formula & space group & case & functional & computed minimum vertical band gap [eV] & experimental value \\
\hline
HfZrS4 & P2/m & - & DFT-LDA & 0.774 & - \\
SnGeO4 & P21212 & (010) surface, 7.7 Å film & GGA-PBE & 1.287 & - \\
LiNH₂O₃ & P2₁/c, #14 & 2D sheet, 2 layers & r²SCAN & 2.920 & - \\
monoclinic tin zinc oxide Sn$_{5}$ZnO$_{6}$ & Pm & - & r2SCAN+D3(BJ) & 1.933 & - \\
strontiofluorite (F$_{2}$Sr) & - & (111) slab, film 13.3 angstroms in thickness & HSE06@PBE & 8.533 & - \\
monoclinic aluminum tantalum oxide AlTaO$_{4}$ & C2/m & (001) slab, film 12.4 angstroms in thickness & GGA-PBE & 3.912 & - \\
In2GaSb3 & I-4m2 & (100) surface, 9.0 Å film & PBEsol+D3(BJ) & 0.493 & - \\
antifluorite Na$_{2}$S & - & (111) slab, film 7.5 angstroms in thickness & r²SCAN & 2.947 & - \\
orthorhombic AsGa$_{3}$P$_{2}$ & Cmc2$_{1}$ & - & vdW-DF-cx & 1.182 & - \\
tungstenite (S$_{2}$W) & P6$_{3}$/mmc & 2D form, 3-layer & DFT-LDA & 1.810 & bulk S2W (P63/mmc): smallest direct gap 2.0 eV (300 K, A exciton transition energy, exciton binding not added) \\
zircon-type HfO$_{4}$Si & - & (110) slab, film 7.0 angstroms in thickness & HSE06@PBE & 6.082 & - \\
rhombohedral cadmium scandium indium oxide CdScInO$_{4}$ & R3m & - & HSE06+D3(BJ) & 2.585 & - \\